Calculated properties

formula, space group, system, theory, result, lab value
Ca₂Co₂Br, "P6₃/mmc, hexagonal", -, r²SCAN, mass per unit volume 4.15 g cm⁻³; energy above the convex hull of competing phases 25 meV atom⁻¹; cohesive energy (E_coh) 3.66 eV atom⁻¹; electronic density of states at the Fermi level N(EF) 0.28 per eV per atom, -
Cu₂ZnSiTe₂S₂, "Fmm2, orthorhombic", -, r²SCAN, mass per unit volume 5.09 g cm⁻³; energy above the convex hull of competing phases 82 meV atom⁻¹; cohesive energy (E_coh) 3.42 eV atom⁻¹, -
LiGdCu₂Sb₂, "P3m1, trigonal", -, r²SCAN, mass per unit volume 7.38 g cm⁻³; energy above the convex hull of competing phases -3 meV atom⁻¹; cohesive energy (E_coh) 3.72 eV atom⁻¹, -
Cu₆ZnAl₆, "Immm, orthorhombic", -, r²SCAN, mass per unit volume 5.65 g cm⁻³; energy above the convex hull of competing phases 95 meV atom⁻¹; cohesive energy (E_coh) 3.70 eV atom⁻¹; electronic density of states at the Fermi level N(EF) 0.33 per eV per atom, -
Hf₁₆Mo₁₆C₃₁F, "R3m, rhombohedral", no spin, r²SCAN, mass per unit volume 10.81 g cm⁻³; cohesive energy (E_coh) 7.25 eV atom⁻¹; electronic density of states at the Fermi level N(EF) 0.153 per eV per atom, -
Ba₂Ta₅O₉, "P4/mmm, tetragonal", -, r²SCAN, mass per unit volume 10.35 g cm⁻³; energy above the convex hull of competing phases 15 meV atom⁻¹; cohesive energy (E_coh) 7.17 eV atom⁻¹; electronic density of states at the Fermi level N(EF) 0.13 per eV per atom, -
MgHg₂Se₂S, "Cmc2₁, orthorhombic", -, r²SCAN, mass per unit volume 6.28 g cm⁻³; energy above the convex hull of competing phases 64 meV atom⁻¹; cohesive energy (E_coh) 2.44 eV atom⁻¹, -
SiB₆, "R3̄m, rhombohedral", -, r²SCAN, mass per unit volume 2.38 g cm⁻³; energy above the convex hull of competing phases 70 meV atom⁻¹; cohesive energy (E_coh) 5.90 eV atom⁻¹; electronic density of states at the Fermi level N(EF) 0.21 per eV per atom, "SiB6 (orthorhombic, Pnnm): density 2.47 g/cm³"
Ru₃Al₂B₂, "Cmmm, orthorhombic", -, r²SCAN, mass per unit volume 8.08 g cm⁻³; energy above the convex hull of competing phases 81 meV atom⁻¹; cohesive energy (E_coh) 6.00 eV atom⁻¹; electronic density of states at the Fermi level N(EF) 0.35 per eV per atom, -
HfFeAl, "Amm2, orthorhombic", -, r²SCAN, mass per unit volume 9.28 g cm⁻³; energy above the convex hull of competing phases 9 meV atom⁻¹; cohesive energy (E_coh) 5.30 eV atom⁻¹; electronic density of states at the Fermi level N(EF) 0.56 per eV per atom, -
MgPd₂Sn₂, "Pmmn, orthorhombic", -, r²SCAN, mass per unit volume 8.01 g cm⁻³; energy above the convex hull of competing phases -5 meV atom⁻¹; cohesive energy (E_coh) 3.84 eV atom⁻¹; electronic density of states at the Fermi level N(EF) 0.29 per eV per atom, -
Hg₃Cd₈MoTe₁₂, "P1, triclinic", -, r2SCAN+rVV10, mass per unit volume 6.28 g cm⁻³; energy above the convex hull of competing phases 116 meV atom⁻¹; cohesive energy (E_coh) 2.33 eV atom⁻¹, -
tetragonal PbTiO₃, "P4mm, tetragonal", -, r²SCAN, mass per unit volume 7.60 g cm⁻³; energy above the convex hull of competing phases -28 meV atom⁻¹; cohesive energy (E_coh) 5.73 eV atom⁻¹, density 7.9 g/cm³ (single crystal)
LaCd3As3, Ama2, -, r²SCAN, mass per unit volume 6.29 g cm⁻³; energy above the convex hull of competing phases -15 meV atom⁻¹; cohesive energy (E_coh) 2.94 eV atom⁻¹, -
CsBC₂F₈, "P2₁/m, monoclinic", -, r²SCAN, mass per unit volume 2.95 g cm⁻³; energy above the convex hull of competing phases 310 meV atom⁻¹; cohesive energy (E_coh) 4.58 eV atom⁻¹, -
Ca₁₆N₈IF₇, "P1̄, triclinic", -, HSE, mass per unit volume 3.13 g cm⁻³; energy above the convex hull of competing phases 65 meV atom⁻¹, -
Cd₂NiTeO₆, "P2₁/c, monoclinic", -, r2SCAN+U, mass per unit volume 7.37 g cm⁻³; energy above the convex hull of competing phases 9 meV atom⁻¹, -
calcium ferrite-type SrIn₂O₄, -, -, r²SCAN, mass per unit volume 6.81 g cm⁻³; energy above the convex hull of competing phases -65 meV atom⁻¹; cohesive energy (E_coh) 4.81 eV atom⁻¹, -
LaSc₁₅Ta₁₆O₆₄, "C2, monoclinic", -, r²SCAN, mass per unit volume 6.95 g cm⁻³; energy above the convex hull of competing phases 11 meV atom⁻¹; cohesive energy (E_coh) 7.36 eV atom⁻¹, -
Th₂Cu₂In, "Cmmm, orthorhombic", -, GGA-PBEsol, mass per unit volume 10.60 g cm⁻³; energy above the convex hull of competing phases -28 meV atom⁻¹; electronic density of states at the Fermi level N(EF) 0.89 per eV per atom, -
Na₂U₂O₇, "C2/m, monoclinic", -, r²SCAN, mass per unit volume 6.57 g cm⁻³; energy above the convex hull of competing phases -43 meV atom⁻¹; cohesive energy (E_coh) 6.02 eV atom⁻¹, "Na2U2O7 (clarkeite, R-3m): density 6.39 g/cm³"
HfMn, "Fd3̄m, cubic", -, r²SCAN, mass per unit volume 11.03 g cm⁻³; energy above the convex hull of competing phases 13 meV atom⁻¹; cohesive energy (E_coh) 4.93 eV atom⁻¹; electronic density of states at the Fermi level N(EF) 0.72 per eV per atom, -
Y₇Cu₁₆IrO₃₂, "C2, monoclinic", -, r2SCAN+U, mass per unit volume 6.44 g cm⁻³; energy above the convex hull of competing phases 37 meV atom⁻¹, -
diamond cubic Si, Fd-3m, -, r2SCAN+rVV10, mass per unit volume 2.32 g cm⁻³; energy above the convex hull of competing phases 0 meV atom⁻¹; cohesive energy (E_coh) 4.82 eV atom⁻¹, "density 2.33 g/cm³ (bulk), cohesive energy 4.63 eV per atom (0 K)"
AgIn₂AsS₂, "I4̄m2, tetragonal", -, r²SCAN, mass per unit volume 5.09 g cm⁻³; energy above the convex hull of competing phases 33 meV atom⁻¹; cohesive energy (E_coh) 3.22 eV atom⁻¹, -
AuGa₂₄B₇N₃₂, "P1, triclinic", -, r²SCAN, mass per unit volume 5.94 g cm⁻³; energy above the convex hull of competing phases 262 meV atom⁻¹; cohesive energy (E_coh) 4.72 eV atom⁻¹, -
alpha-GeSe, -, -, r2SCAN+rVV10, mass per unit volume 5.32 g cm⁻³; energy above the convex hull of competing phases 29 meV atom⁻¹; cohesive energy (E_coh) 3.59 eV atom⁻¹, "density 5.6 g/cm³, cohesive energy 642 kJ/mol (heats of formation)"
InZr₄Te₈, "R3̄m, rhombohedral", -, r2SCAN+rVV10, mass per unit volume 5.87 g cm⁻³; energy above the convex hull of competing phases 25 meV atom⁻¹; cohesive energy (E_coh) 4.54 eV atom⁻¹; electronic density of states at the Fermi level N(EF) 0.35 per eV per atom, -
WMo₇(P₂O₇)₈, "P1̄, triclinic", -, r2SCAN+U, mass per unit volume 3.58 g cm⁻³; energy above the convex hull of competing phases 8 meV atom⁻¹, -
HfPtZn, "Cmcm, orthorhombic", -, GGA-PBEsol, mass per unit volume 14.51 g cm⁻³; energy above the convex hull of competing phases -48 meV atom⁻¹; electronic density of states at the Fermi level N(EF) 0.45 per eV per atom, -
B2 FeSi, -, -, r²SCAN, mass per unit volume 6.87 g cm⁻³; energy above the convex hull of competing phases 7 meV atom⁻¹; cohesive energy (E_coh) 4.94 eV atom⁻¹; electronic density of states at the Fermi level N(EF) 0.13 per eV per atom, FeSi (P213): density 6.16 g/cm³ (X-ray)
Ti₂GaN, "P6₃/mmc, hexagonal", -, GGA-PBEsol, mass per unit volume 5.88 g cm⁻³; energy above the convex hull of competing phases -55 meV atom⁻¹; electronic density of states at the Fermi level N(EF) 0.41 per eV per atom, "density 5.75 g/cm³ (hexagonal, calculated from lattice parameters)"